Computed values

## amorphous 3:1:1 indium-gallium-zinc oxide, O atom (bonded to 3 In and 1 Zn; 2.76 Å from the defect) at an O vacancy (charge +2; the missing O was bonded to 3 In; nearest metals In at 2.2 Å, In at 2.5 Å, In at 3.1 Å, Ga at 3.5 Å and In at 3.5 Å)
HSE06 on r2SCAN geometries results
remark: such values missed their lab check; a learned potential made the glass
oxygen-17 quadrupolar coupling C_Q: 4.00 MHz

## amorphous In-Ga-Zn oxide (In:Ga:Zn = 2:3:1), O atom (bonded to 1 In and 2 Ga at 1.83 to 2.24 Å), defect-free, quenched sample 4
r2SCAN with semicore states results
remark: such values missed their lab check; a learned potential made the glass
oxygen-17 quadrupolar coupling C_Q: 5.03 MHz

## amorphous 1:4:1 indium-gallium-zinc oxide, O atom (bonded to 1 In and 2 Ga; 1.81 Å from the defect) at interstitial H (charge -1; as a hydroxyl; nearest metals Ga at 2.5 Å, Ga at 2.5 Å, Ga at 2.7 Å, Ga at 2.9 Å and Zn at 2.9 Å)
r2SCAN results
remark: such values missed their lab check; a learned potential made the glass; metals trap two of the electrons, and in HSE06 such forms are almost never as stable as charge +1; includes a lasting rearrangement of the glass
oxygen-17 quadrupolar coupling C_Q: 4.23 MHz
quadrupole asymmetry parameter η: 0.74

## amorphous indium-gallium oxide (1:1 In:Ga), O atom (bonded to 4 In; 3.24 Å from the defect) at an O vacancy (charge +2; the missing O was bonded to 3 In; nearest metals In at 2.7 Å, In at 2.7 Å, Ga at 2.8 Å, In at 2.9 Å and In at 3.2 Å)
LAK on r2SCAN geometries results
remark: such values missed their lab check; a learned potential made the glass
oxygen-17 quadrupolar coupling C_Q: -2.02 MHz

## amorphous 1:3:2 indium-gallium-zinc oxide, O atom (bonded to 2 Ga and 2 Zn; to 2 Ga and 1 Zn without the defect; 3.88 Å from the defect) at interstitial H (charge -1; as a hydroxyl; nearest metals Zn at 2.4 Å, Zn at 2.4 Å, Zn at 2.4 Å, Ga at 2.6 Å and In at 2.7 Å)
r2SCAN results
remark: such values missed their lab check; a learned potential made the glass; metals trap two of the electrons, and in HSE06 such forms are almost never as stable as charge +1; includes a lasting rearrangement of the glass
oxygen-17 quadrupolar coupling C_Q: -2.58 MHz
quadrupole asymmetry parameter η: 0.55

## amorphous 3:2:1 indium-gallium-zinc oxide, O atom (bonded to 2 In and 1 Ga; to 2 In, 1 Ga and 1 Zn without the defect; 3.64 Å from the defect) at interstitial H (charge -1; as a hydroxyl; nearest metals Ga at 2.3 Å, Ga at 2.5 Å, In at 2.6 Å, In at 3.1 Å and In at 3.2 Å)
LAK on r2SCAN geometries results
remark: such values missed their lab check; a learned potential made the glass; metals trap two of the electrons, and in HSE06 such forms are almost never as stable as charge +1; includes a lasting rearrangement of the glass
oxygen-17 quadrupolar coupling C_Q: -4.14 MHz

## amorphous In-Ga oxide (In:Ga = 1:5), O atom (bonded to 1 In and 2 Ga; 3.79 Å from the defect) at interstitial H (charge -1; as H on metal; nearest metals Ga at 1.7 Å, In at 1.8 Å, Ga at 2.3 Å, In at 2.8 Å and Ga at 3.6 Å)
LAK on r2SCAN geometries results
remark: such values missed their lab check; a learned potential made the glass; usually not the lowest form at this charge
oxygen-17 quadrupolar coupling C_Q: 5.65 MHz

## amorphous In-Ga-Zn oxide (In:Ga:Zn = 5:1:6), O atom (bonded to 2 In and 3 Zn; 2.71 Å from the defect) at an O vacancy holding one H (charge +1; as H on metal; the missing O was bonded to 1 In and 2 Zn; nearest metals Zn at 1.9 Å, Zn at 2.0 Å, In at 2.3 Å, Zn at 2.8 Å and Zn at 3.1 Å)
HSE06 on r2SCAN geometries results
remark: such values missed their lab check; a learned potential made the glass; includes a lasting rearrangement of the glass
oxygen-17 quadrupolar coupling C_Q: 1.93 MHz

## amorphous In-Ga-Zn oxide (In:Ga:Zn = 1:3:6), O atom (bonded to 1 Ga and 2 Zn; 3.49 Å from the defect) at an O vacancy holding two H (charge 0; as two H on metals; the missing O was bonded to 1 Ga and 3 Zn; nearest metals Ga at 1.6 Å, Zn at 2.1 Å, Zn at 2.2 Å, Zn at 2.7 Å and Zn at 3.4 Å)
HSE06 on r2SCAN geometries results
remark: such values missed their lab check; a learned potential made the glass; the sign means little, as η is near 1
oxygen-17 quadrupolar coupling C_Q: -5.26 MHz

## amorphous indium-gallium oxide (3:1 In:Ga), O atom (bonded to 4 In; 2.88 Å from the defect) at interstitial H (charge -1; as a hydroxyl; nearest metals In at 2.6 Å, In at 2.6 Å, In at 2.7 Å, In at 2.7 Å and In at 3.1 Å)
HSE06 on r2SCAN geometries results
remark: such values missed their lab check; a learned potential made the glass; metals trap two of the electrons, and in HSE06 such forms are almost never as stable as charge +1; includes a lasting rearrangement of the glass
oxygen-17 quadrupolar coupling C_Q: 4.17 MHz

## amorphous In-Ga oxide (In:Ga = 2:1), O atom (bonded to 3 In and 1 Ga; to 2 In and 1 Ga without the defect; 2.51 Å from the defect) at interstitial H (charge -1; as H on metal; nearest metals In at 1.8 Å, In at 2.3 Å, Ga at 2.5 Å, In at 3.2 Å and Ga at 3.5 Å)
r2SCAN results
remark: such values missed their lab check; a learned potential made the glass; usually not the lowest form at this charge
oxygen-17 quadrupolar coupling C_Q: 4.93 MHz
quadrupole asymmetry parameter η: 0.53

## amorphous gallium-zinc oxide (1:2 Ga:Zn), O atom (bonded to 2 Ga and 2 Zn at 1.89 to 2.21 Å), defect-free quenched configuration #7
LAK on r2SCAN geometries results
remark: such values missed their lab check; a learned potential made the glass
oxygen-17 quadrupolar coupling C_Q: -3.06 MHz

## amorphous gallium-zinc oxide (5:1 Ga:Zn), O atom (bonded to 2 Ga and 2 Zn; 3.89 Å from the defect) at an O vacancy (charge 0; the missing O was bonded to 3 Ga; nearest metals Ga at 1.5 Å, Ga at 1.6 Å, Ga at 2.3 Å, Ga at 3.4 Å and Ga at 3.4 Å)
r2SCAN results
remark: such values missed their lab check; a learned potential made the glass
oxygen-17 quadrupolar coupling C_Q: 2.98 MHz
quadrupole asymmetry parameter η: 0.13

## amorphous In-Zn oxide (In:Zn = 5:1), O atom (bonded to 3 In and 1 Zn; 2.75 Å from the defect) at interstitial H (charge -1; as H on metal; nearest metals In at 1.9 Å, In at 2.0 Å, In at 2.8 Å, Zn at 3.0 Å and In at 3.2 Å)
r2SCAN results
remark: such values missed their lab check; a learned potential made the glass; usually not the lowest form at this charge; includes a lasting rearrangement of the glass
oxygen-17 quadrupolar coupling C_Q: 2.32 MHz
quadrupole asymmetry parameter η: 0.63

## amorphous indium-zinc oxide (1:2 In:Zn), O atom (bonded to 2 In and 2 Zn at 1.94 to 2.34 Å), defect-free quenched configuration #6
r2SCAN with semicore states results
remark: such values missed their lab check; a learned potential made the glass
oxygen-17 quadrupolar coupling C_Q: -2.08 MHz

## amorphous 2:1:3 indium-gallium-zinc oxide, O atom (bonded to 1 Ga and 3 Zn; 3.13 Å from the defect) at an O vacancy (charge 0; the missing O was bonded to 1 In and 2 Zn; nearest metals Zn at 1.2 Å, In at 1.8 Å, Zn at 2.5 Å, Zn at 3.3 Å and Zn at 3.3 Å)
HSE06 on r2SCAN geometries results
remark: such values missed their lab check; a learned potential made the glass
oxygen-17 quadrupolar coupling C_Q: -2.61 MHz

## amorphous indium-zinc oxide (1:1 In:Zn), O atom (bonded to 2 In and 2 Zn at 2.02 to 2.17 Å), defect-free quenched configuration #5
r2SCAN with semicore states results
remark: such values missed their lab check; a learned potential made the glass
oxygen-17 quadrupolar coupling C_Q: 2.09 MHz

## amorphous In-Zn oxide (In:Zn = 1:5), O atom (bonded to 2 In and 2 Zn at 1.96 to 2.23 Å), defect-free, quenched sample 5
r2SCAN with semicore states results
remark: such values missed their lab check; a learned potential made the glass
oxygen-17 quadrupolar coupling C_Q: 4.22 MHz

## amorphous indium-zinc oxide (2:1 In:Zn), O atom (bonded to 3 In and 1 Zn; 2.58 Å from the defect) at interstitial H (charge -1; as a hydroxyl; nearest metals Zn at 2.5 Å, Zn at 2.6 Å, In at 2.7 Å, In at 2.8 Å and In at 2.9 Å)
r2SCAN results
remark: such values missed their lab check; a learned potential made the glass; metals trap two of the electrons, and in HSE06 such forms are almost never as stable as charge +1; includes a lasting rearrangement of the glass
oxygen-17 quadrupolar coupling C_Q: 3.39 MHz
quadrupole asymmetry parameter η: 0.24

## amorphous-phase In2O3, O atom (bonded to 5 In at 2.22 to 2.52 Å), defect-free quenched configuration #6
LAK on r2SCAN geometries results
remark: such values missed their lab check; a learned potential made the glass
oxygen-17 quadrupolar coupling C_Q: -2.78 MHz

## amorphous 1:1:2 indium-gallium-zinc oxide, O atom (bonded to 4 Zn at 1.94 to 2.06 Å), defect-free quenched configuration #7
r2SCAN with semicore states results
remark: such values missed their lab check; a learned potential made the glass
oxygen-17 quadrupolar coupling C_Q: 2.90 MHz

## amorphous 10:1:1 indium-gallium-zinc oxide, O atom (bonded to 3 In; 3.61 Å from the defect) at an O vacancy (charge 0; the missing O was bonded to 3 In; nearest metals In at 2.1 Å, In at 2.2 Å, In at 2.8 Å, In at 3.6 Å and In at 3.6 Å)
HSE06 on r2SCAN geometries results
remark: such values missed their lab check; a learned potential made the glass; it may ionize in a larger cell; includes a lasting rearrangement of the glass
oxygen-17 quadrupolar coupling C_Q: 5.27 MHz

## amorphous 1:2:1 indium-gallium-zinc oxide, O atom (bonded to 2 In and 2 Ga; 3.97 Å from the defect) at an O vacancy with one H 2.3 Å away (charge -1; as H on metal; the missing O was bonded to 1 In, 2 Ga and 1 Zn; the metals nearest to the vacant site are Ga at 1.6 Å, In at 1.7 Å, Ga at 2.5 Å, Zn at 2.6 Å and In at 3.7 Å)
r2SCAN results
remark: such values missed their lab check; a learned potential made the glass; metals trap two of the electrons, and in HSE06 such forms are almost never as stable as charge +1; the sign means little, as η is near 1
oxygen-17 quadrupolar coupling C_Q: -2.58 MHz
quadrupole asymmetry parameter η: 0.99

## amorphous indium-gallium oxide (1:2 In:Ga), O atom (bonded to 1 In and 3 Ga; 2.91 Å from the defect) at an O vacancy holding one H (charge +1; as H on metal; the missing O was bonded to 3 In and 1 Ga; nearest metals Ga at 1.9 Å, In at 2.1 Å, In at 2.3 Å, In at 2.7 Å and In at 3.6 Å)
r2SCAN results
remark: such values missed their lab check; a learned potential made the glass; the sign means little, as η is near 1
oxygen-17 quadrupolar coupling C_Q: -4.12 MHz
quadrupole asymmetry parameter η: 0.95

## amorphous 4:1:1 indium-gallium-zinc oxide, O atom (bonded to 3 In; 3.43 Å from the defect) at an O vacancy with one H 2.5 Å away (charge -1; as H on metal; the missing O was bonded to 4 In; the metals nearest to the vacant site are In at 1.9 Å, In at 2.0 Å, In at 2.0 Å, In at 2.4 Å and In at 3.7 Å)
LAK on r2SCAN geometries results
remark: such values missed their lab check; a learned potential made the glass; the structure isn't a minimum in HSE06; it may ionize in a larger cell; metals trap two of the electrons, and in HSE06 such forms are almost never as stable as charge +1; includes a lasting rearrangement of the glass
oxygen-17 quadrupolar coupling C_Q: 5.82 MHz

## amorphous In-Ga-Zn oxide (In:Ga:Zn = 2:1:1), O atom (bonded to 2 In and 2 Zn; 3.66 Å from the defect) at two interstitial H from a split H2 (charge 0; as one H on metal and a hydroxyl; the metals nearest to either H are In at 1.7 Å, Zn at 2.5 Å, Ga at 2.6 Å, In at 2.6 Å and Ga at 3.0 Å)
r2SCAN results
remark: such values missed their lab check; a learned potential made the glass; the structure isn't a minimum in HSE06
oxygen-17 quadrupolar coupling C_Q: -4.88 MHz
quadrupole asymmetry parameter η: 0.64

## amorphous-phase Ga2O3, O atom (bonded to 3 Ga; 3.33 Å from the defect) at interstitial H (charge -1; as a hydroxyl; nearest metals Ga at 2.4 Å, Ga at 2.6 Å, Ga at 3.0 Å, Ga at 3.4 Å and Ga at 3.4 Å)
LAK on r2SCAN geometries results
remark: such values missed their lab check; a learned potential made the glass; metals trap two of the electrons; includes a lasting rearrangement of the glass
oxygen-17 quadrupolar coupling C_Q: 3.84 MHz

## amorphous Ga-Zn oxide (Ga:Zn = 2:1), O atom (bonded to 2 Ga and 1 Zn; 3.14 Å from the defect) at an O vacancy holding one H (charge -1; as H on metal; the missing O was bonded to 3 Ga; nearest metals Ga at 1.5 Å, Ga at 1.7 Å, Ga at 2.1 Å, Zn at 3.6 Å and Ga at 3.6 Å)
HSE06 on r2SCAN geometries results
remark: such values missed their lab check; a learned potential made the glass; metals trap two of the electrons
oxygen-17 quadrupolar coupling C_Q: 5.04 MHz

## amorphous 1:1:4 indium-gallium-zinc oxide, O atom (neighbours Zn at 1.93 Å (which has 4 O), Zn at 1.98 Å (4 O), Zn at 1.99 Å (4 O), In at 2.39 Å (5 O); 2.51 Å from the defect) at interstitial H (charge -1; as H on metal; nearest metals In at 1.8 Å, In at 2.1 Å, Zn at 2.2 Å, Zn at 2.4 Å and Zn at 3.2 Å)
LAK on r2SCAN geometries results
remark: such values missed their lab check; a learned potential made the glass; usually not the lowest form at this charge
oxygen-17 quadrupolar coupling C_Q: -1.78 MHz
quadrupole asymmetry parameter η: 0.34